Simulation summary

With HISS, we obtain for a Ga dangling bond (backed by three N) with added H near the interface of SiO2 on the polar faces of GaN (0.7 Å inside GaN from interface 1, SiO₂/GaN on the (0001) Ga face) (remark: one site in one model; a lower structure may be missing; the passivant doesn't stay bonded at the defect; the defect moves or rebonds away from this site; its depth differs with its charge; the same calculation in HSE06 missed its lab check) an E(+2/0) − EV, with EV of GaN of 1.98 eV.
With HSE06, we obtain for nitrogen vacancy near the Al₂O₃/GaN(0001) interface (interface 1: Ga-polar GaN(0001) against Al₂O₃, site 1.5 Å into GaN with 4 Ga neighbours) (remark: one site in one model; a metastable level; the defect moves or rebonds away from this site; includes a wider rearrangement of the stack; this method missed its lab check) an E(+2/+1) − EV, with EV of GaN of 0.92 eV, an EC − Et (+2/+1, GaN) of 2.29 eV, a +2/+1 trap level above the valence band edge of amorphous Al₂O₃ of 1.33 eV and a CTL (+2/+1) depth below the a-Al₂O₃ CBM of 4.10 eV.
Calculations on interstitial H near the interface of Si3N4 on the polar faces of GaN (0.0 Å into the amorphous Si3N4 from interface 2, the N face, (000-1), of GaN against Si3N4, bonded to 1 N at charge +1, bonded to 1 N at charge -1) with r2SCAN (remark: one site in one model; the defect moves or rebonds away from this site; the H stays a proton, with its electrons on the stack's own atoms; the same calculation in HSE06 missed its lab check) yield an E(+1/-1) − EV, with EV of GaN of 1.42 eV.
Calculations on interstitial H near the interface of pseudomorphic Al0.25Ga0.75N on GaN(0001) (2.5 Å into the GaN from interface 2, the N face, (000-1), of GaN against Al0.25Ga0.75N, bonded to 1 N at charge +1, bonded to 3 Ga at charge -1) with HSE06 (remark: one site in one model; this method missed its lab check) yield an E(+1/-1) − EV, with EV of GaN of 2.87 eV, an EC − Et (+1/-1, GaN) of 0.35 eV, an E(+1/-1) − EV, with EV of Al₀.₂₅Ga₀.₇₅N of 3.05 eV and an EC − Et (+1/-1, Al₀.₂₅Ga₀.₇₅N) of 0.66 eV.